Calculations on a surface Hf atom (bonded to 6 O, and to Br of the adsorbate; 1.9 Å below the adsorbate-free surface's top heavy atom) beside intact adsorbed HBr on hydroxylated m-HfO2(-111) with terminal and bridging OH coverages of 2.3 and 2.3 nm⁻² (at a coverage of 0.76/nm²) with PBEsol ΔSCF on r2SCAN+rVV10 geometries (remark: its lab check passed, but had no case like this; at best metastable, as a reacted form is lower; less sure for a transition metal in a compound) yield a core-level Hf 4f7/2 binding-energy shift (relative to the substrate's own line) of 0.19 eV.
Calculations on a Hf atom (in C3H9HfO3; bonded to 3 O, and to 2 O of the surface) of the adsorbed product of the step O-H* + Hf(OMe)4 → O-Hf(OMe)3* + MeOH on α-cristobalite SiO2(101) with 4.9 single silanols per nm² (coverage 0.61 per nm²) with r2SCAN ΔSCF on r2SCAN+rVV10 geometries (remark: not checked against measurements; the product may have lower forms; less sure for a transition metal in a compound) yield a core-level Hf 4f7/2 binding-energy shift (relative to Hf bonded to 4 O in gaseous Hf(OMe)4) of 0.71 eV, an initial-state part of the Hf 4f7/2 shift (relative to Hf bonded to 4 O in gaseous Hf(OMe)4) of 1.38 eV and a final-state (screening) part of the Hf 4f7/2 shift (relative to Hf bonded to 4 O in gaseous Hf(OMe)4) of -0.67 eV.